Calculated properties

amorphous multicomponent oxide with In, Ga and Zn cations in a mole ratio of 2:3:1, O atom (bonded to 1 In and 2 Ga; 3.56 Å from the defect) at an O vacancy holding one H (charge -1; as H on metal; the missing O was bonded to 1 In and 2 Ga; nearest metals Ga at 2.0 Å, In at 2.1 Å, Ga at 2.2 Å, Ga at 2.6 Å and Ga at 3.4 Å) by r2SCAN (remark: not checked against measurements; a learned potential made the glass; it may ionize in a larger cell; metals trap two of the electrons, and in HSE06 such forms are almost never as stable as charge +1; without the cell's charged background, about 0.2 eV higher per unit of positive charge; with the core hole its sign may differ) => initial-state O 1s core-level shift (CLS) from the mean O binding energy in the defect-free film -0.13 eV, initial-state ΔBE(O 1s) vs. the same atom without the defect 0.04 eV
amorphous multicomponent oxide with In, Ga and Zn cations in a mole ratio of 1:1:4, O atom (bonded to 2 In and 1 Ga; 3.54 Å from the defect) at interstitial H (charge -1; as a hydroxyl; nearest metals In at 2.4 Å, Zn at 2.5 Å, In at 2.6 Å, Zn at 2.6 Å and Ga at 3.5 Å) by r2SCAN (remark: not checked against measurements; a learned potential made the glass; it may ionize in a larger cell; metals trap two of the electrons, and in HSE06 such forms are almost never as stable as charge +1; without the cell's charged background, about 0.2 eV higher per unit of positive charge; with the core hole its sign may differ) => initial-state O 1s core-level shift (CLS) from the mean O binding energy in the defect-free film -0.34 eV, initial-state ΔBE(O 1s) vs. the same atom without the defect -0.07 eV
amorphous Ga2O3, O atom (bonded to 3 Ga; 3.38 Å from the defect) at an O vacancy (charge 0; the missing O was bonded to 4 Ga; nearest metals Ga at 1.5 Å, Ga at 1.8 Å, Ga at 2.3 Å, Ga at 2.3 Å and Ga at 3.4 Å) by r2SCAN (remark: not checked against measurements; a learned potential made the glass; with the core hole its sign may differ) => initial-state O 1s core-level shift (CLS) from the mean O binding energy in the defect-free film -0.16 eV, initial-state ΔBE(O 1s) vs. the same atom without the defect 0.13 eV
amorphous InGaZnO4, O atom (bonded to 1 In and 3 Zn; 2.90 Å from the defect) at an O vacancy holding one H (charge -1; as H on metal; the missing O was bonded to 1 In and 3 Zn; nearest metals In at 1.4 Å, Zn at 2.2 Å, Zn at 2.4 Å, Zn at 3.0 Å and In at 3.2 Å) by r2SCAN (remark: not checked against measurements; a learned potential made the glass; metals trap two of the electrons, and in HSE06 such forms are almost never as stable as charge +1; includes a lasting rearrangement of the glass; without the cell's charged background, about 0.2 eV higher per unit of positive charge; with the core hole its sign may differ) => initial-state O 1s core-level shift (CLS) from the mean O binding energy in the defect-free film -0.05 eV, initial-state ΔBE(O 1s) vs. the same atom without the defect -0.08 eV
amorphous multicomponent oxide with In, Ga and Zn cations in a mole ratio of 3:1:1, O atom (bonded to 2 In, 1 Ga and 1 Zn; 3.59 Å from the defect) at interstitial H (charge +1; as a hydroxyl; nearest metals In at 2.6 Å, In at 2.7 Å, In at 2.8 Å, Ga at 2.8 Å and In at 3.0 Å) by r2SCAN (remark: not checked against measurements; a learned potential made the glass; without the cell's charged background, about 0.2 eV higher per unit of positive charge; with the core hole its sign may differ) => initial-state O 1s core-level shift (CLS) from the mean O binding energy in the defect-free film 0.71 eV, initial-state ΔBE(O 1s) vs. the same atom without the defect 0.07 eV
amorphous In-Ga-Zn oxide (In:Ga:Zn = 1:1:2), O atom (bonded to 1 In, 1 Ga and 1 Zn; 3.79 Å from the defect) at interstitial H (charge +1; as a hydroxyl; nearest metals In at 2.5 Å, In at 2.6 Å, Zn at 2.7 Å, In at 2.8 Å and Zn at 2.8 Å) by r2SCAN (remark: not checked against measurements; a learned potential made the glass; without the cell's charged background, about 0.2 eV higher per unit of positive charge; with the core hole its sign may differ) => initial-state O 1s core-level shift (CLS) from the mean O binding energy in the defect-free film -0.08 eV, initial-state ΔBE(O 1s) vs. the same atom without the defect 0.12 eV
amorphous multicomponent oxide with In, Ga and Zn cations in a mole ratio of 1:3:6, O atom (bonded to 1 In, 1 Ga and 2 Zn; 3.09 Å from the defect) at an O vacancy (charge 0; the missing O was bonded to 1 Ga and 2 Zn; nearest metals Zn at 1.6 Å, Ga at 1.6 Å, Zn at 2.2 Å, Zn at 2.6 Å and Ga at 3.3 Å) by r2SCAN (remark: not checked against measurements; a learned potential made the glass; with the core hole its sign may differ) => initial-state O 1s core-level shift (CLS) from the mean O binding energy in the defect-free film 0.40 eV, initial-state ΔBE(O 1s) vs. the same atom without the defect -0.16 eV
In-Ga-O in the amorphous phase (In:Ga at. ratio 1:1), O atom (of a hydroxyl; neighbours Ga at 1.98 Å (which has 5 O), Ga at 2.04 Å (5 O), In at 2.44 Å (5 O); H at 1.001 Å; 1.0 Å from the defect) at interstitial H (charge -1; as a hydroxyl; nearest metals Ga at 2.4 Å, Ga at 2.5 Å, Ga at 2.5 Å, Ga at 2.8 Å and In at 2.9 Å) by r2SCAN (remark: not checked against measurements; a learned potential made the glass; it may ionize in a larger cell; metals trap two of the electrons, and in HSE06 such forms are almost never as stable as charge +1; includes a lasting rearrangement of the glass; without the cell's charged background, about 0.2 eV higher per unit of positive charge; with the core hole its sign may differ) => initial-state O 1s core-level shift (CLS) from the mean O binding energy in the defect-free film 0.38 eV, initial-state ΔBE(O 1s) vs. the same atom without the defect 0.46 eV
amorphous multicomponent oxide with In, Ga and Zn cations in a mole ratio of 10:1:1, O atom (bonded to 3 In and 1 Ga; 2.83 Å from the defect) at interstitial H (charge -1; as a hydroxyl; nearest metals In at 2.6 Å, Ga at 2.7 Å, In at 2.7 Å, In at 3.1 Å and Zn at 3.2 Å) by r2SCAN (remark: not checked against measurements; a learned potential made the glass; metals trap two of the electrons, and in HSE06 such forms are almost never as stable as charge +1; includes a lasting rearrangement of the glass; without the cell's charged background, about 0.2 eV higher per unit of positive charge; with the core hole its sign may differ) => initial-state O 1s core-level shift (CLS) from the mean O binding energy in the defect-free film 0.17 eV, initial-state ΔBE(O 1s) vs. the same atom without the defect 0.12 eV
amorphous In2O3, O atom (bonded to 3 In; to 4 In without the defect; 3.72 Å from the defect) at an O vacancy (charge +2; the missing O was bonded to 4 In; nearest metals In at 2.5 Å, In at 2.6 Å, In at 2.6 Å, In at 2.8 Å and In at 3.3 Å) by r2SCAN (remark: not checked against measurements; a learned potential made the glass; without the cell's charged background, about 0.2 eV higher per unit of positive charge; with the core hole its sign may differ) => initial-state O 1s core-level shift (CLS) from the mean O binding energy in the defect-free film -0.46 eV, initial-state ΔBE(O 1s) vs. the same atom without the defect -0.32 eV
amorphous multicomponent oxide with In, Ga and Zn cations in a mole ratio of 4:1:1, O atom (bonded to 3 In and 1 Ga; 3.11 Å from the defect) at interstitial H (charge -1; as a hydroxyl; nearest metals In at 2.5 Å, Zn at 2.6 Å, In at 2.7 Å, In at 2.7 Å and In at 3.0 Å) by r2SCAN (remark: not checked against measurements; a learned potential made the glass; it may ionize in a larger cell; metals trap two of the electrons, and in HSE06 such forms are almost never as stable as charge +1; without the cell's charged background, about 0.2 eV higher per unit of positive charge; with the core hole its sign may differ) => initial-state O 1s core-level shift (CLS) from the mean O binding energy in the defect-free film -0.07 eV, initial-state ΔBE(O 1s) vs. the same atom without the defect -0.36 eV
amorphous multicomponent oxide with In, Ga and Zn cations in a mole ratio of 5:1:6, O atom (bonded to 2 In and 1 Zn; 2.82 Å from the defect) at an O vacancy holding two H (charge 0; as two H on metals; the missing O was bonded to 3 In; nearest metals In at 2.0 Å, In at 2.4 Å, In at 2.5 Å, In at 2.6 Å and In at 3.1 Å) by r2SCAN (remark: not checked against measurements; a learned potential made the glass; includes a lasting rearrangement of the glass; with the core hole its sign may differ) => initial-state O 1s core-level shift (CLS) from the mean O binding energy in the defect-free film -0.23 eV, initial-state ΔBE(O 1s) vs. the same atom without the defect -0.10 eV
In-Zn-O in the amorphous phase (In:Zn at. ratio 1:1), O atom (bonded to 1 In and 2 Zn; 2.94 Å from the defect) at interstitial H (charge +1; as a hydroxyl; nearest metals In at 2.6 Å, Zn at 2.6 Å, In at 2.7 Å, In at 2.9 Å and In at 3.0 Å) by r2SCAN (remark: not checked against measurements; a learned potential made the glass; includes a lasting rearrangement of the glass; without the cell's charged background, about 0.2 eV higher per unit of positive charge; with the core hole its sign may differ) => initial-state O 1s core-level shift (CLS) from the mean O binding energy in the defect-free film -0.36 eV, initial-state ΔBE(O 1s) vs. the same atom without the defect 0.15 eV
amorphous In-Ga-Zn oxide (In:Ga:Zn = 3:1:2), O atom (bonded to 1 In and 2 Ga; 2.81 Å from the defect) at interstitial H (charge +1; as a hydroxyl; nearest metals Ga at 2.4 Å, In at 2.6 Å, In at 2.6 Å, Zn at 2.7 Å and In at 2.8 Å) by r2SCAN (remark: not checked against measurements; a learned potential made the glass; without the cell's charged background, about 0.2 eV higher per unit of positive charge; with the core hole its sign may differ) => initial-state O 1s core-level shift (CLS) from the mean O binding energy in the defect-free film 0.57 eV, initial-state ΔBE(O 1s) vs. the same atom without the defect 0.19 eV
amorphous multicomponent oxide with In, Ga and Zn cations in a mole ratio of 1:4:1, O atom (bonded to 2 Ga and 2 Zn; 3.70 Å from the defect) at interstitial H (charge -1; as a hydroxyl; nearest metals Ga at 2.4 Å, Ga at 2.4 Å, Ga at 2.5 Å, In at 2.7 Å and In at 2.9 Å) by r2SCAN (remark: not checked against measurements; a learned potential made the glass; metals trap two of the electrons, and in HSE06 such forms are almost never as stable as charge +1; includes a lasting rearrangement of the glass; without the cell's charged background, about 0.2 eV higher per unit of positive charge; with the core hole its sign may differ) => initial-state O 1s core-level shift (CLS) from the mean O binding energy in the defect-free film 0.45 eV, initial-state ΔBE(O 1s) vs. the same atom without the defect -0.18 eV
amorphous multicomponent oxide with In, Ga and Zn cations in a mole ratio of 4:2:3, O atom (bonded to 2 In and 1 Zn; 4.00 Å from the defect) at interstitial H (charge -1; as a hydroxyl; nearest metals In at 2.3 Å, Zn at 2.5 Å, In at 2.6 Å, Zn at 2.8 Å and In at 2.9 Å) by r2SCAN (remark: not checked against measurements; a learned potential made the glass; metals trap two of the electrons, and in HSE06 such forms are almost never as stable as charge +1; includes a lasting rearrangement of the glass; without the cell's charged background, about 0.2 eV higher per unit of positive charge; with the core hole its sign may differ) => initial-state O 1s core-level shift (CLS) from the mean O binding energy in the defect-free film -0.62 eV, initial-state ΔBE(O 1s) vs. the same atom without the defect -0.45 eV